m-ZrO₂(010) with TiN(001) top and bottom electrodes and 5.5 additional O atoms per nm², N atom (bonded to 1 N at 1.37 Å and 3 Ti at 2.06 to 2.08 Å; bonded to the added N; in the electrode's outer plane) at interstitial N (0.7 Å outside the electrode's outer plane) in a stack by PBEsol ΔSCF on r²SCAN geometries (remark: atoms' shifts narrowly missed their lab check; one small model of the interface; includes a wider rearrangement of the stack) -> N 1s binding energy shift with respect to the same atom without the defect 1.01 eV, initial-state contribution to the N 1s core-level shift relative to the same atom without the defect 0.74 eV, final-state contribution to the N 1s core-level shift relative to the same atom without the defect 0.27 eV
O_i defect in amorphous In-Ga-Zn oxide, cation ratio In:Ga:Zn = 5:1:6, where the defect of charge 0 is a peroxide species, first O coordinated to Ga at 1.88 Å and Zn at 1.98 Å, second to Zn at 1.98 and 2.01 Å, EF at the bottom of the conduction band, with respect to 1/2 O₂ by DD-PBE0 (remark: a learned potential made the glass; not checked against measurements, and a related check on crystals missed; a single hole may be bound too weakly; one site in one model; includes a lasting rearrangement of the glass) -> charged-state formation energy (q = -1) 0.10 eV
CH₃C(CH)NH₂/Co(0001) adsorption system by optB88-vdW//rev-vdW-DF2 (remark: the same calculation in rev-vdW-DF2 missed its lab check) -> formation energy (gas-phase references: CH₄, NH₃, H₂) 2.15 eV
TiSi₂ (titanium disilicide) (Fddd), substitutional F (F_Ti) in the off-centre configuration, a shortest, b intermediate, c longest by RPBE (remark: not checked against measurements) -> relative formation energy of F (most stable site = 0) under extreme Ti-rich conditions, at which a native defect forms at no energy cost 3.35 eV, relative formation energy of F (most stable site = 0) under extreme Si-rich conditions, at which a native defect forms at no energy cost 0.00 eV, formation energy above that of the most favorable F site, for chemical potentials at the middle of their allowed range 0.83 eV
Al₂La intermetallic (Fd3̄m), V_Al by RPBE (remark: the same calculation in r2SCAN missed its lab check on diffusion in compounds) -> diffusion energy barrier 0.81 eV, sum of defect formation energy and migration barrier, stoichiometric crystal at 300 °C 2.09 eV
gas-phase dissociation TiCl2(OtBu)⁺ → TiCl2 + OtBu⁺ (rearranged) by ωB97M-V//ωB97X-D3(BJ) (remark: not checked against measurements) -> energy change on dissociation at 0 K 2.35 eV
reaction Mo(N(CH3)2)4* + O* → Mo(CH3NCH2)(N(CH3)2)3* + OH* on Mo(110) precovered with 9.1 O per nm², slab area 1.75 × 10⁻¹⁴ cm² per cell by RPBE//rev-vdW-DF2 -> activation barrier with respect to the separately adsorbed reactants 1.29 eV
non-crystalline In-Zn oxide of metal composition In:Zn = 1:5, H atom (neighbours Zn at 1.71 Å (which has 3 O), Zn at 1.72 Å (4 O); nearest O at 2.35 and 2.70 Å) at an O vacancy holding two H (charge +1; as two H on metals; the missing O was bonded to 4 Zn; nearest metals Zn at 1.8 Å, Zn at 1.9 Å, Zn at 2.3 Å, Zn at 2.4 Å and Zn at 3.1 Å) by LAK on r²SCAN geometries (remark: a learned potential made the glass; the structure isn't a minimum in HSE06; this form is never the stable one in HSE06) -> Ns↑ − Ns↓ in the atom's PAW sphere 0.117 electrons
RuAl (ruthenium aluminide) (Pm3̄m), freestanding 1.9-nm-thick (110)-oriented thin film, 9 atomic planes, ordered array of 7.9 O adatoms per nm² on the upper surface by PBEsol on rescaled r²SCAN geometries (remark: not checked against measurements) -> [E(slab + n O) − E(slab) − (n/2) E(O₂)]/n without ZPE -3.22 eV
IrCl adsorbed on Ir(111) with an I precoverage of 5.8 nm⁻², slab area 1.03 × 10⁻¹⁴ cm² per cell by rev-vdW-DF2 (remark: this method missed its lab check on clean surfaces) -> formation energy E_f with respect to solid iridium and gaseous HCl and H₂ 0.30 eV, adsorption energy penalty vs. the clean surface (positive = weaker binding) 0.28 eV
MoP (P-6m2), free-standing 1.12 nm thick (10-10) film, 8 atomic layers, unlike faces with the top one P-terminated, with 9.7 Cl atoms/nm² adsorbed in an ordered layer on the top face by r2SCAN (remark: not checked against measurements; the adsorbed atoms are so close that they probably repel and overlap) -> [E(slab + n Cl) − E(slab) − (n/2) E(Cl₂)]/n without ZPE -1.20 eV
unsaturated bond on a Ge atom bonded to three other Ge atoms, close to the interface of GeO₂ on Ge(001), 0.9 Å into the Ge from interface 1, total charge +1, reaction: Ge-H + H in a bond of the channel → bare Ge + H2 by r2SCAN (remark: one path at one site in one model; an end point may not be fully relaxed; more than one step, with one saddle converged; the reactants have a lower arrangement; a lower spin state wasn't relaxed; not checked against measurements) -> barrier for the forward reaction 1.01 eV
AlN (wurtzite), Si content 6.25% of cation sites, compensating cation vacancies 2.08% of cation sites, (0001) film, equibiaxial strain -1%, one SQS realization (Al₄₄Si₃N₄₈), single polarization domain by r²SCAN+rVV10 (remark: this method missed its lab check) -> piezoelectric strain coefficient d33,f of a clamped thin film, normal to the film plane 3.33 pm/V
MoCl₅ on 1 ML H-capped Si(111) (one H atop each top Si), molecularly adsorbed at 0.87 per nm² by r²SCAN+rVV10 (remark: not checked against measurements; the gap nearly closes, so it's sensitive to the cell and method) -> adsorption energy (negative if bound) -0.50 eV
Ag monomer at a B step, the kind with triangular microfacets, on Ag(111) by r²SCAN+rVV10 (remark: this method missed its lab check on metal adatoms) -> E_ads(step foot) relative to the gas-phase atom (negative = exothermic) -2.973 eV
elementary step SiHCl* → SiH* + Cl* on the Si-terminated (210) surface of TiSi (cell with b < c < a) by RPBE//rev-vdW-DF2 (remark: not checked against measurements) -> reaction energy with each species adsorbed separately 0.02 eV
rock-salt magnesium oxide, Cᵢ, defect conc. 1E20/cm³, zero charge, 2 unpaired e⁻, temp. 300 K, relaxation-time approx. by r²SCAN + T-matrix and Boltzmann transport (remark: this method missed its lab check; leaves out scattering by the defect's spin or reorientation) -> cut-off frequency below which phonon modes account for 50% of the lattice heat conduction 5.6 THz, Λph at 50% cumulative κph 33 nm
beta-silicon nitride (P6₃/m), B_Si–C_N center, charge +2, C1 symmetry, local vibrational mode: the highest of 3, mainly a stretch of N-C by r2SCAN -> harmonic vibrational frequency 1303 1/cm, ω_harm (¹²C → ¹³C at the defect's C) 1275 1/cm, harmonic frequency ω with nitrogen-15 substituted for one nitrogen-14 atom at a distance of 1.34 Å from the defect's carbon 1285 1/cm
gaseous Rh(OH)3, name: trihydroxorhodium by PBE0-D3(BJ)//ωB97X-D3(BJ) -> E(triplet) − E(singlet) 0.42 eV
Ge-site-doped SiGe (F-43m) with 2.2×10²⁰ Sb atoms per cm³ (0.926% of that sublattice), ordered alloy supercell, periodic charge-neutral doping, pristine r2SCAN lattice constants, SOC not included by TASK on r²SCAN geometries (remark: the same calculation in HSE06 missed its lab check) -> calculated shift in band-gap energy when the undoped host is given as many electrons, balanced by a uniform positive background charge -0.008 eV, m*e,opt of the undoped host at matched carrier density with jellium compensation 0.306 m_e, unscreened ħω_p (undoped host, same electron count, jellium background) 0.989 eV
gaseous Ag(OH), name: hydroxosilver by B2GP-PLYP-D3(BJ)//ωB97X-D3(BJ) (remark: not checked against measurements) -> ionisation energy (vertical) 9.21 eV, IE_ad 8.93 eV, vertical electron affinity (VEA) 1.03 eV, adiabatic EA 1.12 eV, vertical detachment energy of the anion 1.19 eV
initial complex of Ni(CH₂CHCH₂)₂ with AlCl₃ on the gas-phase ligand-exchange pathway to Ni(CH₂CHCH₂)Cl + Al(CH₂CHCH₂)Cl₂, spin-zero state by PW6B95-D3(BJ)//ωB97X-D3(BJ) (remark: not checked against measurements) -> enthalpy minus the summed enthalpies of the isolated reactants, all at 298 K -77.5 kJ mol⁻¹
bilayer of a-Al₂O₃ on top of a-SiO₂, O vacancy with added H (charge +3; 1.9 Å into the amorphous Al2O3 from the interface; nearest its centre are H at 0.0 Å, O at 1.0 Å and O at 1.9 Å) in a stack by PBEsol on HSE06 geometries (remark: atoms' shifts narrowly missed their lab check; one small model of the interface; includes a wider rearrangement of the stack; atoms move off their sites; the passivant doesn't stay bonded at the defect) -> change in initial-state O 1s binding energy caused by the defect at one atom 2.8 Å from its centre 1.27 eV, initial-state O 1s core-electron binding energy shift (ΔCEBE) induced by the defect on one atom lying 2.9 Å from its centre, the lower in value of 2 classes at that radius 0.47 eV, defect-induced initial-state O 1s binding-energy shift for one atom 2.9 Å from the defect center (higher-valued of 2 site types at that distance) 0.94 eV, change in initial-state Al 2p binding energy caused by the defect at one atom 2.9 Å from its centre 1.59 eV, change in initial-state O 1s binding energy caused by the defect at one atom 3.2 Å from its centre 0.77 eV, initial-state O 1s core-electron binding energy shift (ΔCEBE) induced by the defect on one atom lying 3.4 Å from its centre, the lower in value of 2 classes at that radius 0.11 eV
the aqueous cleavage of the Ga-O bond of Ga(OH)2(H2O)-OZn(OH)(H2O)2 (a cluster model of an oxide of In, Ga, Zn or Sn, such as IGZO or ITO) by HF, 3 further explicit waters, etchant at 1 mol/L, a path on which the metal first binds the new group by ωB97M-V/C-PCM//B3LYP-D4 (remark: this method missed its lab check; includes the metal's uptake of water; the metal may hold too few waters; forms with a further bridge, which can be much lower, were left out) -> ΔG(separated reactants → reactant complex) at 25 °C -20.8 kJ mol⁻¹, ΔG‡(TS1) vs. separated reactants (Ga–F formation, 25 °C) 4.1 kJ mol⁻¹, relative Gibbs energy ΔG of the intermediate (bond uncleaved, incoming non-water group bound to the metal, 25 °C, separated reactants as zero) -22.3 kJ mol⁻¹, G(TS2) − G(separated reactants) for the Ga–O bond-breaking step at 25 °C -6.7 kJ mol⁻¹, Gibbs free energy of the product complex relative to the separated reactants at 25 °C -11.4 kJ mol⁻¹